| crystal | space group | system | functional | heat of formation [eV per atom] |
|---|---|---|---|---|
| AgZnGaSe3 | I-42d | - | HSE06+D3 | -0.62 |
| monoclinic Zr2TiN2 | C2/m | - | r2SCAN+rVV10 | -1.70 |
| LaMn2B6 | Immm | - | r2SCAN | -0.52 |
| Ba12MnRu3O28 | P1 | - | r2SCAN | -2.02 |
| tetragonal TlThN | P4/nmm | - | r2SCAN | -1.26 |
| CaCd4S5 | P3m1 | - | r2SCAN | -1.06 |
| orthorhombic HfTa3C4 | Cmmm | - | r2SCAN | -0.81 |
| cubic ScAu2Al | Fm-3m | - | r2SCAN+rVV10 | -0.73 |
| rhombohedral Li2MnI6 | R-3 | - | r2SCAN+rVV10 | -0.83 |
| monoclinic Ti4BN3 | C2/m | - | r2SCAN | -1.61 |
| Mg2HgF6 | P42/mnm | - | r2SCAN+rVV10 | -3.10 |
| PrTh31 | Pm-3m | no spin | r2SCAN | 0.01 |
| Ca3Al2As4 | C2/c | - | PBEsol | -0.96 |
| orthorhombic ZrSb | Cmcm | - | r2SCAN | -0.81 |
| tetragonal NbMn2Ni9 | P4/mmm | - | r2SCAN | -0.21 |
| HfWO4 | Cmmm | - | r2SCAN | -2.78 |
| ZrNiSi2 | Cmcm | - | r2SCAN | -0.77 |
| monoclinic La7YCu16O32 | C2 | - | HSE06 | -1.68 |
| tetragonal Ti4TaC4 | I4/m | - | r2SCAN | -0.90 |
| triclinic CdMn23F48 | P1 | - | r2SCAN+U | -2.93 |
| Pt3Te2 | Cmcm | - | r2SCAN | -0.07 |
| trigonal Sr24Hf5WO36 | P-3 | - | r2SCAN0 | -3.14 |
| Ni2In-type MnNiGa | - | - | r2SCAN | -0.37 |
| Ca2Zn12Al5 | R-3m | - | LDA | -0.18 |